Simulation summary

r2SCAN gives intermetallic Sr5AgZn4 (P4/mmm) a density of states within about 0.2 eV of the Fermi level of 0.693 states/eV per atom.
HSE06 gives the (0001) surface plane of platinum telluride (Pt2Te) (P63/mmc) (13.0 Å thin film) a density of states within about 0.2 eV of the Fermi level of 0.255 states/eV per atom.
LDA predicts that a (11-20)-oriented slab of cobalt nickel silicide (Co2NiSi3) (~8 Å thick ({110} of the parent cubic lattice), outermost Co replaced by Pd) has a density of states within about 0.2 eV of the Fermi level of 0.420 states/eV per atom.
BLYP gives intermetallic SrAgBi (R-3m) a density of states within about 0.2 eV of the Fermi level of 0.186 states/eV per atom.
PBEsol predicts that the intermetallic Pt3Ni(100) surface (I4/mmm) (5.7 Å thin film) has a density of states within about 0.2 eV of the Fermi level of 1.596 states/eV per atom, a spin polarisation near the Fermi level of -35.26 % and a largest spin moment on one atom of 0.855 μB.
LDA predicts that the intermetallic Y3CoAl3Sn2(10-10) surface (P-62m) (6.2 Å thin film) (remark: doubtful) has a density of states within about 0.2 eV of the Fermi level of 0.785 states/eV per atom.
HSE06 gives the (010) surface plane of plutonium nickel carbide (PuNiC2) (Amm2) (4.5 Å thin film) a density of states within about 0.2 eV of the Fermi level of 0.147 states/eV per atom, a spin polarisation near the Fermi level of 19.99 % and a largest spin moment on one atom of 4.490 μB.
r2SCAN gives the intermetallic Ba2AuCu(010) surface (Amm2) (6.8 Å thin film) (remark: doubtful) a density of states within about 0.2 eV of the Fermi level of 0.814 states/eV per atom.